DFT results

Compound; Case; Method; Remark; Base-10 logarithm of the uptake rate on Ru(0001) relative to HfO₂ at 150 °C
clean ruthenium (0001) versus OH-terminated amorphous HfO₂ (6.7 OH/nm²); "initial uptake of tetrakis(dimethylamido)hafnium after the inhibitor benzaldehyde (100 Pa; a layer with a one-molecule gap in each cell wherever it stays), precursor gas at 10 Pa"; transition-state theory on optB88-vdW//r2SCAN+rVV10 (no better than guessing on published processes); "r2SCAN+rVV10 missed its lab check on sticking probabilities; first steps on ideal surfaces, not a film's selectivity; one patch of a glass that a learned potential made; this approach missed its lab check on selectivity; uptake on Ru(0001) is rough"; -0.9